{"formula": "CH3C(CH2)CH3 adsorbate on the Si termination of hexagonal MoSi2(10-11)", "xc": "rev-vdW-DF2", "change in zero-point energy upon adsorption [eV]": 0.04, "q_ads (Bader) [e]": -1.12, "ΔΦ upon adsorption (1 adsorbate per 1.07 nm²) [eV]": -0.54, "ω_max of the adsorbate (harmonic) [cm^-1]": 3001}
{"formula": "subsurface interstitial B under the Ru/Si-terminated CsCl-type RuSi(110) surface", "case": "1.4 B atoms/nm², most stable site 2.15 to 4.3 Å deep", "xc": "rev-vdW-DF2", "maximum host-atom displacement [angstrom]": 0.51, "strain energy in the host matrix [eV]": 1.62}
{"formula": "(O2)_i in amorphous In–Ga–Zn–O (In:Ga:Zn = 2:1:1)", "case": "charge -1, as a superoxide ion, with O bonded to In at 2.40 Å, and O bonded to Zn at 2.11 Å, In at 2.30 Å", "xc": "DFT-r2SCAN", "remark": "a learned potential made the glass; in a larger cell the conduction band may take its electrons", "length of the O-O bond [angstrom]": 1.319, "wavenumber of the highest harmonic normal mode of the defect in a frozen host [cm^-1]": 1176, "average Bader effective charge of the O in question [e]": -0.41}
{"formula": "carbon dangling bond back-bonded to three silicon atoms near the interface of Al2O3 with the (0001) face of 4H-SiC", "case": "0.9 Å into the 4H-SiC from interface 2, the C face, (000-1), of 4H-SiC against Al2O3, total charge +1, reaction: among the atoms of C-H + H in a bond of the channel, a step that breaks C-Si, C-H and Al-H and forms C-H and C-Al", "xc": "HISS", "remark": "one path at one site in one model; the reactants have a lower arrangement; the same calculation in HSE06 missed its lab check", "energy of the initial state relative to the neutral dangling bond alone, H2 in the gas and a hole at the valence edge of 4H-SiC [eV]": -2.99}
{"formula": "CH3CH(ads) → CH3(ads) + CH(ads) on Mo(110)", "xc": "harmonic transition-state theory on r²SCAN+rVV10//rev-vdW-DF2", "remark": "the same calculation in rev-vdW-DF2 missed its lab check on barriers", "log10 of the forward rate coefficient in s⁻¹ at 200 °C": 3.2, "log10 of the forward rate coefficient in s⁻¹ at 300 °C": 5.0, "log10 of the forward rate coefficient in s⁻¹ at 400 °C": 6.3, "log10(k_rev/s⁻¹) at 300 °C, per site at unit coverages": -4.3}
{"formula": "CuAl2", "sg": "I4/mcm", "case": "Mo migration by the vacancy mechanism, on Al's site, paired with a vacancy of Al", "xc": "DFT-r2SCAN", "remark": "not checked against measurements; activation energies built on it missed their lab check", "migration energy in the (110) plane [eV]": 1.46, "upper-bound activation energy for migration in three dimensions [eV]": 2.77, "peak energy of the highest impurity–vacancy exchange step, measured from the most strongly bound impurity–vacancy pair [eV]": 1.46}
{"formula": "•Si≡Si3 defect near the HfO2/Si(001) interface", "case": "0.7 Å into the Si from interface 2, the lower (001) face of Si against HfO2, total charge 0, reaction: Si• + H2O → Si-OH + H", "xc": "r²SCAN+rVV10", "remark": "one path at one site in one model; the released atom ends up bonded, not free; an end point may not be fully relaxed; the path dips below its end; not checked against measurements", "energy of the final state with respect to the neutral dangling bond plus free H2O [eV]": -1.39}
{"formula": "Si(110) (rest of the surface covered with H)", "case": "reaction SiH2Br2(g) → SiH2Br* + Br* (dissociative adsorption) at two bonded surface atoms (bare Si and bare Si), 1.25 nm² cell", "xc": "HSE06-D3(BJ)//r²SCAN+rVV10 with a CCSD(T) cluster correction", "remark": "r2SCAN+rVV10 missed its lab check on barriers", "activation energy from the adsorbed state [eV]": 0.05, "transition-state energy relative to the separated reactants [eV]": -0.47, "reverse barrier [eV]": 2.21, "maximum cumulative rise in energy from any state to a later one on the reaction profile, net of any dips [eV]": 0.05}
{"formula": "amorphous SiO2 capped with amorphous ZrO2", "case": "Si atom (bonded to 4 O at 1.58 to 1.64 Å; 5.3 Å into the amorphous SiO2 from the interface) in a stack", "xc": "r²SCAN ΔSCF on HSE06 geometries", "remark": "atoms' shifts narrowly missed their lab check; one small model of the interface; the frozen core made Si's shifts 12% too large in test molecules", "ΔBE(Si 2p) vs. the amorphous SiO2 interior mean [eV]": 0.00}
{"formula": "Au_ads on the S surface of free-standing monolayer 2H-MoSSe (Janus)", "xc": "DFT-HSE06", "remark": "such sites, shapes and spins missed their lab check", "total spin magnetisation (q = +1) [Bohr magnetons]": 0.0, "minimum Au–S distance for defect charge +1 [angstrom]": 2.25, "vertical height of Au above the outermost atomic layer of the monolayer, charge state +1 [angstrom]": 2.20, "net Bader charge of Au in the +1 charge state [e]": 0.34, "total spin magnetisation (q = 0) [Bohr magnetons]": 1, "minimum Au–S distance for defect charge 0 [angstrom]": 2.37}
{"formula": "gas-phase reaction InMe2Br → InMeBr + Me", "xc": "a collision-limit estimate on ωB97M(2)//PBE0-D3(BJ)", "remark": "not checked against measurements", "common logarithm of an upper bound on the high-pressure-limit rate constant in s⁻¹ at 200 °C": -11.0, "common logarithm of an upper bound on the high-pressure-limit rate constant in s⁻¹ at 300 °C": -5.8, "common logarithm of an upper bound on the high-pressure-limit rate constant in s⁻¹ at 400 °C": -2.2}
{"formula": "a-HfO2 (6.7 OH/nm²)", "case": "reaction O-H* + Ru(PhEt)(Et-chd) → O-Ru(Et-chd)(PhEt·H)* (Ru(PhEt)(Et-chd) = (1-ethyl-1,4-cyclohexadiene)(ethylbenzene)ruthenium), 1.19 nm² cell, gas at 10 Pa", "xc": "transition-state theory on HSE06-D3(BJ)//r²SCAN+rVV10", "remark": "r2SCAN+rVV10 missed its lab check on sticking probabilities; a lower path may exist; crowded by its periodic images; one patch of a glass that a learned potential made; with estimated vibrations", "log k (base 10, k in s⁻¹) for the surface reaction from the adsorbed state at 250 °C": -7.5}
{"formula": "a-InGaZnO (In:Ga:Zn = 1:2:1)", "case": "O atom (bonded to 1 Ga and 3 Zn; 3.64 Å from the defect) at an O vacancy holding two H (charge +2; as one H on metal and a hydroxyl; the missing O was bonded to 1 In, 2 Ga and 1 Zn; nearest metals Zn at 1.8 Å, In at 2.0 Å, Ga at 2.4 Å, Ga at 2.8 Å and Ga at 3.2 Å)", "xc": "HSE06 on r²SCAN geometries", "remark": "such values missed their lab check; a learned potential made the glass; includes a lasting rearrangement of the glass; the sign means little, as η is near 1", "¹⁷O C_Q [MHz]": -1.86}
{"formula": "ZnO", "case": "aluminum–lithium defect pair (AlZn–LiZn), charge 0, atom: Al with 4 O at 1.76 to 1.80 Å, part of the defect", "xc": "DFT-r2SCAN", "ground-state partial charge on aluminum from Bader analysis [e]": 2.47}
{"formula": "C", "sg": "Fd-3m", "case": "Sn on C's site, charge 0, atom: C with 4 C at 1.54 to 1.57 Å, 3.0 Å from the defect", "xc": "r²SCAN ΔSCF", "remark": "such values missed their lab check", "C 1s core-electron binding energy shift (ΔCEBE) relative to the pristine lattice [eV]": 0.10, "initial-state C 1s binding-energy shift with respect to the pristine crystal [eV]": 0.17, "screening contribution to the C 1s binding-energy shift with respect to the pristine crystal [eV]": -0.07}
{"formula": "bare r-SnO2(110) (r = rutile)", "case": "reaction Sn(CF3COO)* + CF3COOH(g) → Sn(CF3COO)2* + H* (on O) at a top Sn atom (originally bonded to 5 O), 1.29 nm² cell", "xc": "ωB97M-V//r²SCAN+rVV10", "remark": "not checked against measurements; a state may be metastable; sensitive to the slab's thickness", "ligand-uptake reaction energy [eV]": -0.84}
{"formula": "dissociation of Ta(NH2)Cl3* into Ta(NH)Cl3* and H* on N-terminated ε-TaN(10-11)", "xc": "rev-vdW-DF2", "remark": "this method puts whole depositions too far uphill", "reaction energy for separately adsorbed reactants and products [eV]": -1.05}
{"formula": "Al(CH3)2 adsorbed on the (100) facet of RuAl with Al as the terminating layer", "xc": "rev-vdW-DF2", "q_ads (Bader) [e]": 0.36, "ΔΦ upon adsorption (1 adsorbate per 1.07 nm²) [eV]": -0.01, "ω_max of the adsorbate (harmonic) [cm^-1]": 2990}
{"formula": "amorphous InGaZnO4 of low density (5.53 g/cm³)", "case": "O atom (bonded to 1 In, 1 Ga and 2 Zn; to 1 In, 1 Ga and 1 Zn without the defect; 2.87 Å from the defect) at an O vacancy holding one H (charge -1; as H on metal; the missing O was bonded to 2 In, 1 Ga and 1 Zn; nearest metals Zn at 1.6 Å, In at 2.0 Å, In at 2.7 Å, Ga at 3.3 Å and Zn at 3.4 Å)", "xc": "DFT-r2SCAN", "remark": "not checked against measurements; a learned potential made the glass; metals trap two of the electrons, and in HSE06 such forms are almost never as stable as charge +1; includes a lasting rearrangement of the glass; without the cell's charged background, about 0.2 eV higher per unit of positive charge; with the core hole its sign may differ", "O 1s binding energy shift without final-state effects, relative to the O average in the defect-free film [eV]": 0.13, "initial-state oxygen 1s core-electron binding energy minus that of the same atom without the defect [eV]": 0.34}
{"formula": "gaseous SiH3SiHCl", "xc": "ωB97M-V//ωB97X-D3(BJ)", "remark": "not checked against measurements", "electron affinity E(optimized neutral) − E(optimized anion) [eV]": 2.22}
{"formula": "quartz (SiO2)", "sg": "P3221", "case": "oxygen self-interstitial (O_i), charge 0, C1 symmetry, local vibrational mode: the highest of 2, in a phonon gap", "xc": "DFT-r2SCAN", "remark": "its lab check passed, but had no case like this", "harmonic wavenumber [cm^-1]": 1007, "harmonic frequency ω with the defect oxygen atom labeled as ¹⁸O instead of ¹⁶O [cm^-1]": 991, "harmonic LVM frequency (¹⁸O instead of ¹⁶O on one atom 1.48 Å away from the defect oxygen) [cm^-1]": 982}
{"formula": "MoN/o-HfO2/MoN stack in short circuit ((111)-oriented Pca2_1 film, Mo-terminated (0001) electrodes)", "case": "6 cation planes thick, NiAs-type MoN strained to fit the film, abrupt single-domain model, polarization counted from cubic fluorite, at the interface that the polarization points away from", "xc": "r²SCAN+rVV10", "remark": "not checked against measurements; the electrode is strained by up to 5.9%", "areal density of O(film)–Mo(electrode) contacts [per nm²]": 15.6, "minimum d(O–Mo) across the interface (film O, electrode Mo) [angstrom]": 2.02, "⟨d⟩ of O(film)–Mo(electrode) contacts [angstrom]": 2.23, "areal density of Hf(film)–Mo(electrode) contacts [per nm²]": 31.2, "minimum d(Hf–Mo) across the interface (film Hf, electrode Mo) [angstrom]": 2.99, "⟨d⟩ of Hf(film)–Mo(electrode) contacts [angstrom]": 3.37}
{"formula": "cleavage of the Ge-H bond in GeH3-H by aqueous F⁻", "case": "3 further explicit waters, etchant at 1 mol/L, direct path with no adduct", "xc": "B3LYP-D4/C-PCM", "remark": "this method missed its lab check; ωB97M-V's barriers for Ge and SiGe are far above those from measured etch rates", "free energy difference at 25 °C between the two points that fix the ωB97M-V barrier (upper minus lower) [kJ/mol]": 169.4}
{"formula": "Ge(110)-H surface", "case": "reaction SiH2Cl2(g) + H* → SiH2Cl* + HCl(g) (exchange with a surface group; the two bonds swap partners) at a surface Ge atom, 1.36 nm² cell", "xc": "ωB97M-V//r²SCAN+rVV10", "remark": "not checked against measurements", "adsorption energy before reaction, E(adsorbed) − E(separated) [eV]": -0.31, "reaction energy from separated reactants to separated products [eV]": 0.55, "reaction energy from separated reactants to adsorbed products, before desorption [eV]": 0.40, "desorption energy of the gas-phase product [eV]": 0.14}